- Ta$_{2}$MnFeRu$_{4}$ (space group I4/mmm): hybrid DFT (HSE06) calculated E$_{gap}$ 0.0 eV